Calculated properties

Within MACE-MPA-0 (machine-learned potential), Ti2TaSi3 (Pmmm) is found to have a lowest optical phonon at the zone centre (negative if imaginary) of -107.1 cm⁻¹.